Computed values

Q: What does r²SCAN give for near-interface oxygen vacancy in a-ZrO2/a-Al2O3 (5.4 Å into the a-ZrO2 from interface 1) (remark: one site in one model; shallow levels aren't counted; a lower structure may be missing)?
A: The stable charge with the Fermi level at the VBM of amorphous ZrO2 is 2 e and the stable charge with the Fermi level at the CBM of amorphous ZrO2 is 0.00 e.

Q: What does r²SCAN on r²SCAN+rVV10 geometries give for a surface N atom (bonded to 4 Al; 0.1 Å below the adsorbate-free surface's top heavy atom) beside intact adsorbed W(CO)6 on clean (10-10) surface of AlN (coverage 1.08 × 10¹⁴ cm⁻²) (remark: at best metastable, as a reacted form is lower; a bond of the surface opens)?
A: The Bader charge of N (ground state) is -2.39 e and the Bader charge of N (with the core hole, counting its charge) is -1.75 e.

Task: estimate the HSE06-D3(BJ)//r²SCAN+rVV10 result for the reaction O-H* + O-TiF3* → (O)2TiF2* + HF (later ligand exchange; following O-H* + TiF4 → O-TiF3* + HF; the grafted Ti is bonded to one O and one OH of the surface) on hydroxylated anatase TiO2(001), OH_t density = 4.7 nm⁻² (t = terminal) (surface supercell of 1.28 nm²) (remark: not checked against measurements).
Answer: reaction energy (to the separated products) 0.72 eV, reaction energy (to the adsorbed products, before desorption) 0.42 eV and desorption energy of the gaseous product 0.29 eV

Q: What does LAK ΔSCF on r²SCAN geometries give for an O atom (neighbours Zn at 1.90 Å (which has 4 O), Zn at 1.93 Å (3 O), Zn at 1.98 Å (2 O); 2.61 Å from the defect) at an O vacancy with one H 2.9 Å away (charge -1; as H on metal; the missing O was bonded to 1 Ga and 3 Zn; the metals nearest to the vacant site are Zn at 1.7 Å, Ga at 1.7 Å, Zn at 1.7 Å, Zn at 2.6 Å and Zn at 2.9 Å) in amorphous mixed oxide of indium, gallium and zinc in the atomic proportions 1:3:6 (remark: not checked against measurements; a learned potential made the glass; metals trap two of the electrons, and in HSE06 such forms are almost never as stable as charge +1; without the cell's charged background, about 0.2 eV higher per unit of positive charge)?
A: The core-level O 1s binding-energy shift (relative to its element's mean in the defect-free film) is -1.11 eV.

Task: estimate the r²SCAN result for interstitial Zn near the interface of amorphous SiO2 on amorphous InGaZnO4 (model 2) (0.7 Å into the amorphous SiO2 from interface 1, bonded to 4 O at charge +2, bonded to 4 O at charge 0, Fermi level at the VBM of amorphous InGaZnO4, against hcp Zn) (remark: one site in one model; not checked against measurements).
Answer: formation energy (charge +1) -1.45 eV

Q: What does optB88-vdW//rev-vdW-DF2 give for the reaction Rh(EtCp)* + O* → Rh(cyclo[C(CHCH3)CHCHCHCH])* + OH* on Rh(100) (remark: the same calculation in rev-vdW-DF2 missed its lab check; the barrier may be too low, as DFT didn't follow the whole path)?
A: The activation barrier from the separately adsorbed reactants is 0.95 eV.

Q: What does r²SCAN+rVV10 give for the reaction Ta-O + CH3OH → Ta-OCH3 + H-O of one molecule with one Ta-O bond in Ta2O5 in non-crystalline form (pre-reaction complex at one 1.9 Å bond chosen for a low-energy transition state, attacked Ta bonded to 6 O, leaving O bonded to 2 Ta, Ta–O–Ta angle 130°) (remark: a learned potential made the glass; other bonds change too)?
A: The distance from the attacked Ta to the leaving O is 1.90 Å, the distance from the attacked Ta to the molecule's O is 2.41 Å, the distance from the molecule's O to the transferred H is 1.00 Å and the distance from the leaving O to the transferred H is 3.30 Å.

Q: What does binary-encounter-Bethe (BEB) theory on G0W0 levels//ωB97X-D3(BJ) give for gaseous IrOBr2 (name: dibromooxoiridium) (remark: not checked against measurements)?
A: The total electron-impact ionization cross section at 10 eV is 0.0691 Å², the total electron-impact ionization cross section at 12 eV is 0.719 Å², the total electron-impact ionization cross section at 15 eV is 2.89 Å², the total electron-impact ionization cross section at 20 eV is 6.58 Å², the total electron-impact ionization cross section at 30 eV is 11.2 Å² and the total electron-impact ionization cross section at 50 eV is 14.8 Å².

Q: What does r²SCAN+rVV10 give for an O atom (in C4H11O3Si; bonded to C and Si; accepting an H bond from O) of the adsorbed product of the step O-Si(OEt)3* + H2O → O-Si(OH)(OEt)2* + EtOH (earlier: Si(OEt)4 binds at O-H and loses OEt as EtOH) on a-InGaZnO4 (6.9 OH/nm²) (coverage 0.86 × 10¹⁴ cm⁻²) (remark: one small patch, and a learned potential made the glass; the surface is metastable, as it has a lower form; the product may have lower forms)?
A: The bond length O-C is 1.43 Å, the bond length O-Si is 1.64 Å, the hydrogen-bond length from H to its acceptor (accepted from O) is 1.98 Å and the height above the adsorbate-free surface's top heavy atom is 1.0 Å.

Q: What does HSE06 ΔSCF on r²SCAN geometries give for the Cu–Ba complex (Cu_i–Ba_Hf) in m-HfO2 (charge -1, atom: O with 2 Hf at 1.99 to 2.11 Å, 1 Cu at 2.04 Å and 1 Ba at 2.46 Å, 2.0 Å from the defect) (remark: such values missed their lab check)?
A: The core-level O 1s binding-energy shift (relative to the same site in the perfect crystal) is -0.51 eV and the core-level O 1s binding-energy shift (relative to the mean over O's sites in the perfect crystal) is -0.77 eV.

Q: What does r²SCAN+rVV10 give for a single Co adatom on Al(111) with Pd in a quarter of its top layer (remark: the adatom is metastable, as it's lower once it enters or rearranges the surface; functionals disagree on its spin; the added element's arrangement is assumed)?
A: The energy change on exchange with a surface atom is -0.703 eV.

Q: What does DFT-LDA give for Al/Cl co-substituted tetragonal ZrO2 of space group P42/nmc, with Al on 3.12% of cation sites and Cl on 1.56% of anion sites (σ = 0, single SQS configuration, Zr31AlO63Cl) (remark: the same calculation in r2SCAN+rVV10 missed its lab check)?
A: The energy relative to the polar Pca21 phase is 4.3 meV per formula unit.

Q: What does r²SCAN+rVV10 give for the band of the O-H stretch of hydrogen-bonded OH bonded to Si (the higher in wavenumber of 2 such; one mode per cell) at the reacting site after the step Ru(chd)(CO)3 → Ru(chd)(CO)2* + CO (chd = 1,3-cyclohexadiene) on hydroxylated α-cristobalite SiO2(101) (single silanols, 4.9 OH/nm²) (simulation cell of 1.6 nm²) (remark: such values missed their lab check in r2SCAN+rVV10; the product may have lower forms)?
A: The harmonic wavenumber is 3758 cm-1 and the harmonic wavenumber with D in place of H is 2736 cm-1.

Task: estimate the optB86b-vdW result for an AbC AbC parallel bilayer of CdI2-structured CaBr2 (anion positions in capital letters, lowest atomic plane first) (remark: not checked against measurements).
Answer: valence band maximum relative to the vacuum above -7.543 eV and conduction band minimum relative to the vacuum above -2.842 eV

Q: What does HISS give for a missing Si atom near the Al2O3/4H-SiC(0001) interface (5.9 Å inside 4H-SiC from interface 1, where its Si face (0001) meets Al2O3, site bonded to 4 C) (remark: one site in one model; a metastable level in HSE06; the defect moves or rebonds away from this site; the same calculation in HSE06 missed its lab check)?
A: The transition level above valence band of 4H-SiC (+1/-1) is 2.16 eV.

Task: estimate the G0W0@ωB97X-D3(BJ)//ωB97X-D3(BJ) result for gaseous Mo(PF3)2 (name: bis(trifluorophosphine)molybdenum) (remark: not checked against measurements; a ground state's spin is unsure).
Answer: binding energy of occupied level 7 (counted from the highest, with levels of like energy grouped) 12.4 eV, binding energy of occupied level 8 (counted from the highest, with levels of like energy grouped) 13.1 eV, binding energy of occupied level 9 (counted from the highest, with levels of like energy grouped) 15.1 eV, binding energy of occupied level 10 (counted from the highest, with levels of like energy grouped) 15.5 eV, binding energy of occupied level 11 (counted from the highest, with levels of like energy grouped) 16.6 eV and binding energy of occupied level 12 (counted from the highest, with levels of like energy grouped) 17.6 eV